Crystal, Space group, Method, Magnetic moment per atom [Bohr magnetons per atom]
Rh2TiIn, "I4/mmm, no. 139", DFT-r2SCAN, 0.00
Na2Si2O3Se2, "C2, no. 5", DFT-r2SCAN, 0.00